Computed values

Q: What does r2SCAN shifted to the HSE06 gap give for Li2ErSbS4 (P2/m)?
A: The refractive index at 589 nm (nearly perpendicular to the bc plane) is 2.90, the refractive index at 589 nm (along b) is 3.18 and the refractive index at 589 nm (at 7° from c) is 3.20.

Task: estimate the r2SCAN+rVV10 shifted to the HSE06 gap result for AlAsS3 (C2/m).
Answer: refractive index at 589 nm (at 4° from c) 2.63, refractive index at 589 nm (along b) 2.85 and refractive index at 589 nm (nearly perpendicular to the bc plane) 2.91

Q: What does r2SCAN+U shifted to the HSE06 gap give for CoCaO₃ (P1̄)?
A: The refractive index at 589 nm (at 60° from c) is 2.42, the refractive index at 589 nm (at 28° from b) is 2.48 and the refractive index at 589 nm (at 9° from a) is 2.81.

Task: estimate the r2SCAN+U shifted to the HSE06 gap result for Zn2NiTa2O8 (C2/c).
Answer: refractive index at 589 nm (at 19° from a) 2.09, refractive index at 589 nm (along b) 2.10 and refractive index at 589 nm (at 18° from c) 2.13

Q: What does r2SCAN+rVV10 shifted to the HSE06 gap give for C₈H₆BrIN₂O₃ (P1̄)?
A: The refractive index at 589 nm (at 47° from a) is 1.63, the refractive index at 589 nm (at 19° from c) is 2.08 and the refractive index at 589 nm (at 34° from b) is 2.27.

Q: What does r2SCAN shifted to the HSE06 gap with spin–orbit coupling give for LiRbTeCl₆ (P312)?
A: The refractive index at 589 nm (across c) is 2.04 and the refractive index at 589 nm (along c) is 2.00.

Q: What does r2SCAN shifted to the HSE06 gap give for MnMg₂LaN₄ (Pmn2₁)?
A: The refractive index at 589 nm (along a) is 2.90, the refractive index at 589 nm (along b) is 2.94 and the refractive index at 589 nm (along c) is 2.99.

Q: What does r2SCAN+U+rVV10 shifted to the HSE06 gap give for CrF₃ (C2/m)?
A: The refractive index at 589 nm (perpendicular to the ab plane) is 1.52, the refractive index at 589 nm (along a) is 1.60 and the refractive index at 589 nm (along b) is 1.61.
As measured, CrF3 (R-3c) has a refractive index of 1.568 (at 589 nm, in the basal plane).

Task: estimate the r2SCAN+rVV10 shifted to the HSE06 gap result for RuHg₂RbBr₈ (P1̄).
Answer: refractive index at 589 nm (at 54° from c) 2.12, refractive index at 589 nm (at 34° from a) 2.33 and refractive index at 589 nm (at 49° from b) 2.47

Task: estimate the r2SCAN+U shifted to the HSE06 gap result for V₂OF₅ (P1).
Answer: refractive index at 589 nm (at 46° from b) 1.86, refractive index at 589 nm (at 25° from a) 1.91 and refractive index at 589 nm (at 27° from c) 1.94

Q: What does r2SCAN+rVV10 shifted to the HSE06 gap give for Ba3V4S13 (C2/c)?
A: The refractive index at 589 nm (at 53° from a) is 3.10, the refractive index at 589 nm (at 27° from c) is 3.27 and the refractive index at 589 nm (along b) is 3.38.

Task: estimate the r2SCAN shifted to the HSE06 gap result for Ra₂CmF₈ (C2/m).
Answer: refractive index at 589 nm (along b) 1.76, refractive index at 589 nm (at 3° from c) 1.77 and refractive index at 589 nm (nearly perpendicular to the bc plane) 1.85

Q: What does r2SCAN+rVV10 shifted to the HSE06 gap give for C₄H₁₈B₂P₂ (P2₁/c)?
A: The refractive index at 589 nm (at 46° from a) is 1.67, the refractive index at 589 nm (at 17° from c) is 1.68 and the refractive index at 589 nm (along b) is 1.70.

Q: What does r2SCAN shifted to the HSE06 gap give for GdS₂ (P2₁/c)?
A: The refractive index at 589 nm (along a) is 2.89, the refractive index at 589 nm (along b) is 3.25 and the refractive index at 589 nm (along c) is 3.66.

Q: What does r2SCAN shifted to the HSE06 gap give for Nb2Ir2SnGe (Pm)?
A: The refractive index at 589 nm (along b) is 5.52, the refractive index at 589 nm (at 13° from a) is 5.53 and the refractive index at 589 nm (at 32° from c) is 5.55.

Task: estimate the r2SCAN+rVV10 shifted to the HSE06 gap result for PtK₂CsO₂ (Pnnm).
Answer: refractive index at 589 nm (along a) 1.92, refractive index at 589 nm (along b) 2.01 and refractive index at 589 nm (along c) 1.86

Task: estimate the r2SCAN+rVV10 shifted to the HSE06 gap result for C₂₂H₁₈Cr₂HgO₁₀ (P1̄).
Answer: refractive index at 589 nm (at 34° from b) 1.88, refractive index at 589 nm (at 23° from a) 1.97 and refractive index at 589 nm (at 27° from c) 2.23

Task: estimate the r2SCAN+rVV10 shifted to the HSE06 gap result for C₁₁H₁₂NO₅P (P2₁).
Answer: refractive index at 589 nm (at 10° from c) 1.58, refractive index at 589 nm (along b) 1.76 and refractive index at 589 nm (at 20° from a) 1.78

Q: What does r2SCAN+rVV10 shifted to the HSE06 gap give for CdCu₃Cl₈ (C2/m)?
A: The refractive index at 589 nm (perpendicular to the bc plane) is 1.83, the refractive index at 589 nm (along c) is 2.16 and the refractive index at 589 nm (along b) is 2.19.

Task: estimate the r2SCAN shifted to the HSE06 gap with spin–orbit coupling result for UK₂O₂Se₂ (C2/m).
Answer: refractive index at 589 nm (at 20° from a) 2.00, refractive index at 589 nm (at 11° from c) 2.62 and refractive index at 589 nm (along b) 3.19

Q: What does r2SCAN shifted to the HSE06 gap give for Nd5As2O10Cl (C2/m)?
A: The refractive index at 589 nm (at 7° from c) is 1.99, the refractive index at 589 nm (along b) is 2.05 and the refractive index at 589 nm (nearly perpendicular to the bc plane) is 2.07.

Q: What does r2SCAN shifted to the HSE06 gap with spin–orbit coupling give for NbBiO₄ (C2/c)?
A: The refractive index at 589 nm (along b) is 2.47, the refractive index at 589 nm (at 64° from a) is 2.59 and the refractive index at 589 nm (at 24° from c) is 2.69.

Task: estimate the r2SCAN shifted to the HSE06 gap with spin–orbit coupling result for Na₃TeCl₇ (Cm).
Answer: refractive index at 589 nm (at 25° from c) 1.95, refractive index at 589 nm (at 14° from a) 1.97 and refractive index at 589 nm (along b) 2.01

Task: estimate the r2SCAN shifted to the HSE06 gap result for YBiV2O8 (I-4m2).
Answer: refractive index at 589 nm (across c) 2.16 and refractive index at 589 nm (along c) 2.38